crystal	symmetry	experiment	functional	spin magnetisation [T]
intermetallic MnFe3	#223	-	r²SCAN with spin–orbit coupling	1.14
intermetallic Ti2CoAl3	#194	-	r²SCAN with spin–orbit coupling	0.36
half-Heusler MnPdSb	F-43m	saturation moment per atom = 1.32 μB (C1b)	r²SCAN with spin–orbit coupling	0.81
intermetallic ZrCo4Pd	#216	-	r²SCAN with spin–orbit coupling	0.94
manganese gold nitride (Mn3AuN)	#221	-	r²SCAN with spin–orbit coupling	1.96
Au2MnIn	Fm-3m	-	r²SCAN with spin–orbit coupling	0.70
PdRhGeO6	#102	-	r²SCAN with spin–orbit coupling	0.13
intermetallic Co2Zn	#139	-	r²SCAN with spin–orbit coupling	1.09
intermetallic MnNi4Ga3	#166	-	r²SCAN with spin–orbit coupling	0.57
cubic perovskite YRh3B	-	-	r²SCAN with spin–orbit coupling	0.07
tau-boride Ti2Co21B6	-	-	r²SCAN with spin–orbit coupling	1.07
vanadium aluminum arsenide (V6AlAs)	#200	-	r²SCAN with spin–orbit coupling	0.14